First-principles data

Crystal, Case, Functional, Remark, Result
vacuum-separated ZrO₂ (010) slab containing 6 cation planes and constructed from the non-centrosymmetric orthorhombic structure (space group Pca2_1), "c-axis polarization, 2 HCl added to each side of the slab, in-plane cell area 27 Å²", one-shot HSE06 on r2SCAN+rVV10 orbitals and geometries, not checked against measurements; sensitive to the arrangement of H; the k-mesh can miss a band edge, "electron affinity from the bulk CBM, averaged over both surfaces 3.87 eV"
"slab model of the orthorhombic Pbcn HfO₂ (101) surface (free-standing, 8 cation layers)", "indexed with a = 4.9 Å, b = 5.7 Å, c = 5.2 Å, no adsorbates", HSE06 on r2SCAN+rVV10 geometries, not checked against measurements; the k-mesh can miss a band edge, "electron affinity from the bulk CBM, averaged over both surfaces 1.44 eV"
a free-standing (010) film of 6 cation layers cut from monoclinic (P21/c) Hf0.5Zr0.5O2, "Hf and Zr in alternate planes, with 2 NH3 taken up on each face per 27 Å² cell", one-shot HSE06 on r2SCAN+rVV10 orbitals and geometries, not checked against measurements; sensitive to the arrangement of H; the k-mesh can miss a band edge, "χ (from bulk CBM, face with higher E_vac) 0.09 eV; χ (bulk CBM, lower-E_vac side) 0.01 eV"